{"formula": "orthorhombic PtSi", "case": "r2SCAN cell and atomic positions, with c > a > b", "xc": "r²SCAN", "remark": "the lattice has imaginary phonons at 295 K in one or more functionals", "mean Fermi velocity [×10⁵ m/s]": 8.16}
{"formula": "B1 YP", "case": "structure optimized with r2SCAN", "xc": "LAK", "remark": "its Fermi surface is small, so slight doping could change this greatly", "mean Fermi velocity [×10⁵ m/s]": 4.74}